First-principles data

## Te2Se (R3m, No. 160), at 1.5 GPa
r2SCAN+D3(BJ) results
calculated smallest direct gap: 0.747 eV

## Mo3AlNi2 (P3m1, No. 156)
DFT-r2SCAN results
lowest optical phonon at the zone centre (negative if imaginary): -50.85 cm⁻¹

## CaMoSe4 (I4_1/a, No. 88)
DFT-PBEsol results
density: 4.708 g/cm³
mean distance to the nearest neighbour: 2.439 Å
lattice constant a: 6.368 Å
lattice constant c: 15.72 Å
mean distance from the Se site to its first shell of neighbours: 2.321 Å

## Ba2AuAs (Fm-3m)
DFT-HSE06 results
calculated band gap: 0.94 eV